First-principles data

Th2N2ClF (R3m) by PBEsol -> volume 18.4 Å³ per atom
MgBeSn2P2As2 (P1), +2% biaxial strain in the (001) plane by PBEsol -> energy relative to the unstrained cell 5.009 meV/atom, mean in-plane stress, positive in tension 1.685 GPa
TiS2 (P42/mnm) by GFN1-xTB (tight binding) (remark: doubtful: it relaxed to a cell whose proportions differ from the given one's by over 8%; without LO-TO splitting) -> highest zone-center phonon 376 cm⁻¹
Ge6Se2Te3S (C2), on the lattice of Sn6Se2Te3S by r2SCAN (remark: without LO-TO splitting) -> highest zone-center phonon 277 cm⁻¹
Sr2Ca2P2S (I4/mmm) by HSE06 -> lowest optical phonon at the zone centre (negative if imaginary) -62.87 cm⁻¹
YScSe2 (R3m) by HISS -> volume 22.0 Å³ per atom
Ta8MnMo (P-1), at 7.5 GPa by PBEsol -> density of states within about 0.2 eV of the Fermi level 0.885 states/eV per atom
InAlGaAs2P (Cm) by LAK -> hole mass (harmonic mean over directions) 0.242 m_e
TiPtRu2 (P4/mmm) by HSE06 -> density of states within about 0.2 eV of the Fermi level 0.802 states/eV per atom, mean Fermi velocity 5.007 10⁵ m/s, shear modulus (Hill average) 151.3 GPa, Young's modulus (Hill average) 385.1 GPa, elastic constant C11 430.3 GPa, elastic constant C12 193.4 GPa
HfPd2P2 (P-3m1) by r2SCAN -> density of states within about 0.2 eV of the Fermi level 0.595 states/eV per atom, Drude plasma energy (mean over directions) 5.883 eV, Drude plasma energy (in the basal plane) 5.769 eV, Drude plasma energy (along c) 6.105 eV, resistivity times mean free path, ρλ (mean over directions) 8.933 10⁻¹⁶ Ω m², resistivity times mean free path, ρλ (in the basal plane) 9.242 10⁻¹⁶ Ω m²
HfGeSe4 (I41/a) by HISS -> volume 22.3 Å³ per atom
Co2NiAl (P4/mmm), -3% uniaxial strain along [110] by r2SCAN+SOC -> density of states within about 0.2 eV of the Fermi level 0.660 states/eV per atom, largest spin moment on one atom 1.658 μB, largest orbital moment on one atom, in size 0.066 μB
Zr2SiAsTe2 (P-4m2), +2.25% biaxial strain in the (001) plane, other dimensions held by r2SCAN+rVV10 -> density of states within about 0.2 eV of the Fermi level 0.223 states/eV per atom, energy relative to the unstrained cell 14.12 meV/atom, mean in-plane stress, positive in tension 4.153 GPa
NbTiSb (P4/nmm) by HSE12s -> volume 18.6 Å³ per atom
Pt3In (P63/mmc) by r2SCAN+rVV10 -> theoretical band gap 0.00 eV; vs experiment: Pt3In (Cu3Au type, Pm-3m): band gap = 0 eV (a metal, no gap)
KSbTe2 (R3m) by OFR2 -> electron effective mass 0.16 electron masses
ordered MoS0.75Se0.75Te0.5 (P3m1) by r2SCAN (remark: doubtful: it includes the strain energy of another functional's geometry) -> formation energy -0.48 eV per atom
half-Heusler TiFeTe by r2SCAN -> Poisson's ratio (Hill average) 0.276, longitudinal speed of sound in a polycrystal 5.903 km/s, transverse speed of sound in a polycrystal 3.283 km/s, elastic Debye temperature 426.3 K
TiMo2 (Fd-3m) by BLYP -> volume 17.6 Å³ per atom
ZnRhCuSi (F-43m) by PBEsol -> lowest optical phonon at the zone centre (negative if imaginary) 138.9 cm⁻¹
silver selenogallate (P-4m2) by PET-OMAD-S (machine-learned potential) -> energy relative to the I-42d structure 30.03 meV/atom
sodium orthophosphate (I-42m) by HSE06+BSE -> binding energy of the lowest direct exciton 1.300 eV, refractive index at 589 nm with excitons 1.567; vs experiment: Na3PO4 (P-421c): refractive index = 1.508 (at 589 nm, greatest principal value)
CdSiS3 (R-3) by optPBE-vdW (remark: without LO-TO splitting) -> highest zone-center phonon 426 cm⁻¹
orthorhombic copper metagermanate, +1% biaxial strain in the (001) plane, other dimensions held by r2SCAN+D3(BJ) (remark: not the ground state) -> lowest optical phonon at the zone centre (negative if imaginary) 47.31 cm⁻¹